Computed values

According to HSE06 hybrid DFT, orthorhombic Ag$_2$Cr$_3$S$_8$Ta (P222$_1$, #17) has a theoretical band gap of 0.0 eV.
At the HSE06 hybrid DFT level, cubic C$_2$ClCoNa$_3$O$_6$ (Fd-3, #203) shows a theoretical band gap of 4.5 eV.
At the HSE06 hybrid DFT level, hexagonal AsCsNaRb (P6$_3$mc, #186) shows a theoretical band gap of 0.8 eV.
According to HSE06 hybrid DFT, monoclinic C$_{11}$H$_{13}$NO (P2$_1$, #4) has a theoretical band gap of 4.7 eV.
At the HSE06 hybrid DFT level, tetragonal FHgK (P4/nmm, #129) shows a theoretical band gap of 1.5 eV.
At the r2SCAN meta-GGA level, hexagonal CuP$_2$PtSr$_2$ (P-6m2, #187) shows a theoretical band gap of 0.0 eV.
According to HSE06 hybrid DFT, monoclinic Cl$_9$LiTl$_3$V$_2$ (C2/m, #12) has a theoretical band gap of 0.7 eV.
According to r2SCAN meta-GGA, Ca2Ir2Sn3 (C2/m) has a theoretical band gap of 0.0 eV.
According to GW (G₀W₀@r²SCAN), tetragonal In$_2$Se$_2$Te (I4$_1$md, #109) has a theoretical band gap of 2.6 eV.
At the HSE06 hybrid DFT level, Pd3InP (P1) shows a theoretical band gap of 0.0 eV.
According to r²SCAN+U, monoclinic Au$_2$FeO$_6$Sc (C2/c, #15) has a theoretical band gap of 1.0 eV.
At the r2SCAN meta-GGA level, orthorhombic CdK$_2$O$_2$ (Pbcn, #60) shows a theoretical band gap of 1.8 eV.
At the HSE06 hybrid DFT level, COSCl2 (P21/c) shows a theoretical band gap of 4.3 eV.
At the r2SCAN meta-GGA level, monoclinic Br$_3$CuLiNa (P2$_1$/m, #11) shows a theoretical band gap of 2.2 eV.
At the HSE06 hybrid DFT level, triclinic Hf$_7$N$_8$ (P-1, #2) shows a theoretical band gap of 0.0 eV.
According to HSE06 hybrid DFT, orthorhombic K$_2$PtS$_2$ (Immm, #71) has a theoretical band gap of 2.4 eV.
According to HSE06 hybrid DFT, monoclinic Ba$_2$Cu$_3$NaS$_5$ (C2/m, #12) has a theoretical band gap of 1.6 eV.
At the HSE06 hybrid DFT level, CuPtPSe2 (Cmc21) shows a theoretical band gap of 0.1 eV.
According to r2SCAN meta-GGA, BaAuZn2 (R3m) has a theoretical band gap of 0.0 eV.
According to HSE06 hybrid DFT, CoAu3(NH3)6(CN)6·2H2O (P-1) has a theoretical band gap of 3.6 eV.
At the r2SCAN meta-GGA level, hexagonal In$_3$Sb$_3$Sc$_{10}$ (P-62m, #189) shows a theoretical band gap of 0.0 eV.
At the r2SCAN meta-GGA level, orthorhombic CaF$_8$Li$_2$Ru (Cmmm, #65) shows a theoretical band gap of 1.1 eV.
At the HSE06 hybrid DFT level, (O2)ZrF5 (Cmmm) shows a theoretical band gap of 1.1 eV.
At the HSE06 hybrid DFT level, Rb3Ba2PuO6 (C2/m) shows a theoretical band gap of 3.0 eV.
According to r2SCAN meta-GGA, YMnCo4 (F-43m) has a theoretical band gap of 0.0 eV.
According to HSE06 hybrid DFT, triclinic Ag$_5$Br$_7$ (P-1, #2) has a theoretical band gap of 0.0 eV.
At the r2SCAN meta-GGA level, tetragonal BiCu$_2$F$_8$Rb (I422, #97) shows a theoretical band gap of 2.2 eV.
According to HSE06 hybrid DFT, orthorhombic Am$_3$O$_7$U (Cmcm, #63) has a theoretical band gap of 2.2 eV.
According to HSE06 hybrid DFT, tetragonal ErMoO$_6$Pa (P4$_2$nm, #102) (remark: 4f levels left out) has a theoretical band gap of 1.8 eV.
At the HSE06 hybrid DFT level, tetragonal CuLi$_2$Se$_4$Ta (P-42m, #111) shows a theoretical band gap of 2.8 eV.
At the HSE06 hybrid DFT level, monoclinic Br$_4$CaGe (C2/m, #12) shows a theoretical band gap of 3.4 eV.
At the r2SCAN meta-GGA level, triclinic Be$_2$F$_8$KMg (P-1, #2) shows a theoretical band gap of 1.2 eV.